{"compound": "zinc-blende Ge0.5Si0.5", "space_group": "F-43m", "system": "Cr_Ge, atoms exchanged with reservoirs of the pure elements", "method": "HSE", "remark": "a hybrid suits this metal reservoir poorly; not checked against measurements", "formation energy with Fermi level in mid gap [eV]": 2.44, "most stable charge with Fermi level in mid gap [e]": 0.00, "formation energy with Fermi level at valence band top (charge 0) [eV]": 2.44, "formation energy with Fermi level at valence band top (charge -1) [eV]": 3.09}
{"compound": "MgO", "system": "Mg-site vanadium, atoms exchanged with reservoirs of the pure elements", "method": "r2SCAN with HSE06 band edges", "remark": "not checked against measurements", "formation energy with Fermi level in mid gap [eV]": 1.08, "most stable charge with Fermi level in mid gap [e]": 1}
{"compound": "CaF2", "space_group": "Fm-3m", "system": "interstitial Mg, with the pure elements as reservoirs", "method": "r2SCAN with HSE06 band edges", "remark": "a lower state may be missing; not checked against measurements", "formation energy with Fermi level in mid gap [eV]": -1.07, "most stable charge with Fermi level in mid gap [e]": 2}
{"compound": "3C-SiC", "space_group": "F-43m", "system": "Sb_Si, atoms exchanged with reservoirs of the pure elements", "method": "rev-vdW-DF2 with HSE06 band edges", "remark": "not checked against measurements", "formation energy with Fermi level in mid gap [eV]": 3.27, "most stable charge with Fermi level in mid gap [e]": 1}
{"compound": "ZnInGaO4", "space_group": "R3m", "system": "K on In's site, with the pure elements as reservoirs", "method": "rev-vdW-DF2 with HSE06 band edges", "remark": "not checked against measurements", "formation energy with Fermi level in mid gap [eV]": 4.36, "most stable charge with Fermi level in mid gap [e]": -2}
{"compound": "cubic Y2O3", "system": "W_i, atoms exchanged with reservoirs of the pure elements", "method": "rev-vdW-DF2 with HSE06 band edges", "remark": "a lower state may be missing; an unsure finite-size correction; not checked against measurements", "formation energy with Fermi level in mid gap [eV]": 4.79, "most stable charge with Fermi level in mid gap [e]": 3}
{"compound": "sinoite (Si2ON2)", "system": "B_i, atoms exchanged with reservoirs of the pure elements", "method": "HSE", "remark": "a lower state may be missing; not checked against measurements", "formation energy with Fermi level in mid gap [eV]": 4.60, "most stable charge with Fermi level in mid gap [e]": -1, "formation energy with Fermi level at valence band top (charge +3) [eV]": -1.08, "formation energy with Fermi level at valence band top (charge +2) [eV]": 0.28, "formation energy with Fermi level at valence band top (charge +1) [eV]": 2.16, "formation energy with Fermi level at valence band top (charge 0) [eV]": 4.67}
{"compound": "Ta3N5", "space_group": "Cmcm", "system": "Sb_Ta, site 8f (6 N, ⟨d⟩ = 2.09 Å), chemical potentials of the pure elements", "method": "r2SCAN with HSE06 band edges", "remark": "not checked against measurements", "formation energy with Fermi level in mid gap [eV]": 5.36, "most stable charge with Fermi level in mid gap [e]": 0.00}
{"compound": "zinc-blende AlAs", "space_group": "F-43m", "system": "interstitial Ag, with the pure elements as reservoirs", "method": "r2SCAN with HSE06 band edges", "remark": "a lower state may be missing; not checked against measurements", "formation energy with Fermi level in mid gap [eV]": 1.93, "most stable charge with Fermi level in mid gap [e]": 1}
{"compound": "HfZrO4", "space_group": "P21", "system": "Na on Hf's site, an ordered alloy, with the pure elements as reservoirs", "method": "HSE", "remark": "a hybrid suits this metal reservoir poorly; not checked against measurements", "formation energy with Fermi level in mid gap [eV]": 7.21, "most stable charge with Fermi level in mid gap [e]": -3, "formation energy with Fermi level at valence band top (charge 0) [eV]": 11.66, "formation energy with Fermi level at valence band top (charge -1) [eV]": 12.75, "formation energy with Fermi level at valence band top (charge -3) [eV]": 15.82}
{"compound": "InP", "system": "N_P, atoms exchanged with reservoirs of the pure elements", "method": "HSE", "remark": "not checked against measurements", "formation energy with Fermi level in mid gap [eV]": 1.69, "most stable charge with Fermi level in mid gap [e]": 0.00, "formation energy with Fermi level at valence band top (charge 0) [eV]": 1.69}
{"compound": "B-Nb2O5", "space_group": "C2/c", "system": "interstitial Si, with the pure elements as reservoirs", "method": "rev-vdW-DF2 with HSE06 band edges", "remark": "a lower state may be missing; not checked against measurements", "formation energy with Fermi level in mid gap [eV]": -5.76, "most stable charge with Fermi level in mid gap [e]": 4}
{"compound": "trigonal Te", "space_group": "P3121", "system": "Mo_i, atoms exchanged with reservoirs of the pure elements", "method": "HSE", "remark": "an unsure finite-size correction; a lower state may be missing; a hybrid suits this metal reservoir poorly; not checked against measurements", "formation energy with Fermi level in mid gap [eV]": 1.98, "most stable charge with Fermi level in mid gap [e]": 0.00, "formation energy with Fermi level at valence band top (charge +2) [eV]": 1.38, "formation energy with Fermi level at valence band top (charge +1) [eV]": 1.62, "formation energy with Fermi level at valence band top (charge 0) [eV]": 1.98, "formation energy with Fermi level at valence band top (charge -2) [eV]": 3.39}
{"compound": "cubic Sc2O3", "space_group": "Ia-3", "system": "W_Sc, at the 8a Wyckoff position, CN = 6 (O), d_avg = 2.12 Å, Δμ_i = 0 for all exchanged species, referenced to the pure elements", "method": "HSE", "remark": "a hybrid suits this metal reservoir poorly; not checked against measurements", "formation energy with Fermi level in mid gap [eV]": 4.82, "most stable charge with Fermi level in mid gap [e]": 2, "formation energy with Fermi level at valence band top (charge +3) [eV]": -3.59, "formation energy with Fermi level at valence band top (charge +2) [eV]": -0.89, "formation energy with Fermi level at valence band top (charge +1) [eV]": 2.56, "formation energy with Fermi level at valence band top (charge 0) [eV]": 6.59}
{"compound": "ordered InAs0.25P0.75", "space_group": "P-43m", "system": "C_P, ordered structure, atoms exchanged with the bulk elements", "method": "HSE", "remark": "not checked against measurements", "formation energy with Fermi level in mid gap [eV]": 3.38, "most stable charge with Fermi level in mid gap [e]": -1, "formation energy with Fermi level at valence band top (charge -1) [eV]": 3.96}
{"compound": "ordered Ge0.25Si0.75", "space_group": "P-4m2", "system": "C_Si, ordered alloy, Wyckoff position 1c with 4 Si neighbors at an average distance of 2.36 Å, chemical potentials of the pure elements", "method": "rev-vdW-DF2 with HSE06 band edges", "remark": "not checked against measurements", "formation energy with Fermi level in mid gap [eV]": 1.27, "most stable charge with Fermi level in mid gap [e]": 0.00}